Within PBE0-D3(BJ)/SMD//B3LYP-D4, the oxidation of the Ge-Si linkage of the cluster Ge(OH)3-SiH3, modelling SiGe, by aqueous CH₃COOOH in the presence of HF (3 more explicit waters, c(etchant) = 1 mol/L, etchant preassembled, oxidation in multiple steps) (remark: this method missed its lab check; the vibrations don't confirm a saddle) is found to have a Gibbs energy of the eighth transition state relative to the separated reactants (H transfer, 25 °C) of 17.5 kJ/mol.